Computed values

* Ca$_{2}$Pd$_{2}$Si (Immm, orthorhombic), constrained to the La$_{2}$Pd$_{2}$Si lattice: DFT-r2SCAN bulk resistivity at room temperature 27 μΩ·cm
* LaZnGa2 (P4/mmm): DFT-PBEsol formation enthalpy -0.4 eV per atom